Simulation summary

Compound  Space group  System  Functional  Result
NbReSi4  C2/m  +0.8% isotropic strain within the (001) plane  PET-OMAD-S (machine-learned potential)  energy relative to the unstrained cell 2.199 meV/atom; mean in-plane stress, positive in tension 3.190 GPa
GaBS2  P-6m2  -2.4% isotropic strain within the (0001) plane  rev-vdW-DF2  energy relative to the unstrained cell 14.32 meV/atom; mean in-plane stress, positive in tension -5.696 GPa
zinc-blende CdS  F-43m  +1.5% shear strain between [001] and [110]  PBEsol  energy relative to the unstrained cell 0.457 meV/atom; shear stress 0.392 GPa
ordered Zn0.5Cd0.5Te  R3m  +0.75% isotropic strain within the (0001) plane  bond-order (force field)  energy relative to the unstrained cell 1.031 meV/atom; mean in-plane stress, positive in tension 0.675 GPa
Ge3Si  P-6m2  -1.5% uniaxial strain along [0001]  PET-OMAD-S (machine-learned potential)  energy relative to the unstrained cell 2.039 meV/atom; uniaxial stress, positive in tension -2.034 GPa
phi-AgIn2  I4/mcm  +1.6% isotropic strain within the (001) plane  PET-OMAD-S (machine-learned potential)  energy relative to the unstrained cell 2.689 meV/atom; mean in-plane stress, positive in tension 1.232 GPa
ordered Sc0.5In0.25Al0.25N  C2/m  +1.6% strain applied along the [100] axis  PBE  energy relative to the unstrained cell 2.931 meV/atom; uniaxial stress, positive in tension 5.341 GPa
LaPd2As2  I4/mmm  +4.5% isotropic strain within the (001) plane  PET-MAD-S 1.6 (machine-learned potential)  energy relative to the unstrained cell 31.51 meV/atom; mean in-plane stress, positive in tension 5.199 GPa